Within MACE-MPA-0 (machine-learned potential), intermetallic MnFePtNi9 (P4mm, tetragonal) is found to have a volume of 11.6 Å³ per atom. beryllium copper oxide (BeCuO2) (I-42d, tetragonal) was studied in PBEsol, where its largest spin moment on one atom equals 0.592 μB. BiIn2GaO6 (R3) was studied in PBE, where its electron effective mass equals 0.58 electron masses. barium europium nickel phosphide (BaEuNi4P4) (C2/m, monoclinic) (-1.2% (100) biaxial strain) was studied in PET-OMat-S (machine-learned potential), where its volume equals 17.2 Å³ per atom.